DFT results

r²SCAN+rVV10 shifted to the HSE06 gap run on C₁₆H₁₅NOS (Cc, No. 9) finished: direct absorption onset at α = 1 μm⁻¹ = 4.69 eV, calculated offset of the absorption onset above the band gap = 0.07 eV, direct absorption onset at α = 10 μm⁻¹ = 4.88 eV, direct optical absorption coefficient α at λ = 589 nm = 0.00 per μm, η_max of an ideal 0.5 μm thick solar cell (direct transitions only) = 0.0 %
r²SCAN+rVV10 shifted to the HSE06 gap run on C₃H₅N₃S (P2₁/c, No. 14) finished: direct absorption onset at α = 1 μm⁻¹ = 4.46 eV, calculated offset of the absorption onset above the band gap = 0.02 eV, direct absorption onset at α = 10 μm⁻¹ = 4.51 eV, direct optical absorption coefficient α at λ = 589 nm = 0.00 per μm, η_max of an ideal 0.5 μm thick solar cell (direct transitions only) = 0.0 %